Calculated properties

EAM (force field) run on Co4Pd4Ni (space group I4/mmm) finished: bulk modulus = 181 GPa
PET-OMat-S (machine-learned potential) run on Hf4TiC5 (space group R-3m) finished: bulk modulus = 232 GPa
MACE-MPA-0 (machine-learned potential) run on RbIrPO6 (space group P312) finished: bulk modulus = 65 GPa
r²SCAN run on InAl5As3Bi3 (space group #156) finished: bulk modulus = 54 GPa
PET-OMat-S (machine-learned potential) run on Zn2Fe5Cr (space group #139) finished: bulk modulus = 98 GPa
GGA-PBEsol run on NiNb2 (space group #69), at the lattice parameters of Nb2Pd finished: bulk modulus = 137 GPa
PET-OMat-S (machine-learned potential) run on Co3Ag6Sn2Bi (space group P3m1) finished: bulk modulus = 82 GPa
r²SCAN run on ZrCaN2 (space group #166) finished: bulk modulus = 175 GPa
HSE run on TiCu4Cd (space group F-43m) finished: bulk modulus = 125 GPa
GGA-PBEsol run on Al2AgLiSe4 (space group #82) finished: bulk modulus = 49 GPa
PET-OMat-S (machine-learned potential) run on MnCo3Pd2Ni2 (space group P-4m2) finished: bulk modulus = 158 GPa
PET-OMat-S (machine-learned potential) run on Al5NiCoRu3 (space group #99) finished: bulk modulus = 178 GPa
PET-OMAD-S+D3(BJ) (machine-learned potential) run on C4HAs5 (space group P21/c) finished: bulk modulus = 37 GPa
SevenNet-0 (machine-learned potential) run on PdFe2B2 (space group #127) (remark: doubtful: it relaxed to a cell whose proportions differ from the given one's by over 8%) finished: bulk modulus = 193 GPa
SevenNet-0 (machine-learned potential) run on IrRbF6 (space group #166) finished: bulk modulus = 15 GPa
SevenNet-0 (machine-learned potential) run on CoTaGe2 (space group #129) finished: bulk modulus = 189 GPa
PET-MAD-S 1.6 (machine-learned potential) run on AlW2C (space group #194) finished: bulk modulus = 185 GPa
GGA-PBEsol run on Mn2B3 (space group Cmcm), spins ferromagnetic finished: bulk modulus = 285 GPa
GGA-PBEsol run on SnSc2YC (space group #123) finished: bulk modulus = 101 GPa
GGA-PBEsol run on CuAu3 (space group #59) finished: bulk modulus = 171 GPa
PET-OMat-S (machine-learned potential) run on Fe2RhNiMg4Sb4 (space group #23) finished: bulk modulus = 67 GPa
GGA-PBEsol run on ZnLaP (space group #194) finished: bulk modulus = 91 GPa
GGA-PBEsol run on YTiPt2 (space group P4/mmm) finished: bulk modulus = 149 GPa
SevenNet-l3i5 (machine-learned potential) run on BaZrS4 (space group C2/c) finished: bulk modulus = 25 GPa
GGA-PBEsol run on NiSrSeO6 (space group #149), at the lattice parameters of SrNiTeO6 finished: bulk modulus = 80 GPa
SevenNet-l3i5 (machine-learned potential) run on ScYCs2O4 (space group #164) finished: bulk modulus = 84 GPa
MACE-MPA-0 (machine-learned potential) run on GaIn2La3 (space group #164) finished: bulk modulus = 48 GPa
r2SCAN+D3(BJ) run on GeGaPSe (space group #156) finished: bulk modulus = 37 GPa
GFN1-xTB (tight binding) run on B2AsN (space group #115) finished: bulk modulus = 236 GPa
PET-OMat-S (machine-learned potential) run on TiZrCoSi2 (space group C2/m) finished: bulk modulus = 157 GPa
PET-MAD-S 1.6 (machine-learned potential) run on Cd4SSe2Te (space group P4/mmm) finished: bulk modulus = 60 GPa
GGA-PBEsol run on Pd3Y2Zn (space group #123) finished: bulk modulus = 111 GPa